First-principles data

## C₁₂H₁₀Eu₂O₁₆ [#2]
r2SCAN+rVV10 results
number of electrons in occupied 2p states per C atom: 2.3
occupied C 2p band center relative to the valence band maximum: -5.30 eV
number of electrons in occupied 2p states per O atom: 4.7
occupied O 2p band center relative to the valence band maximum: -3.34 eV

## La2InAl3 [Fmmm]
DFT (r2SCAN) results
number of electrons in occupied 5d states per La atom: 2.1
mean energy of the filled lanthanum 5d states measured from the Fermi level: -1.47 eV
number of electrons in occupied 4f states per La atom: 0.1
mean energy of the filled lanthanum 4f states measured from the Fermi level: -1.29 eV
number of electrons in occupied 5s states per In atom: 1.0
mean energy of the filled indium 5s states measured from the Fermi level: -6.04 eV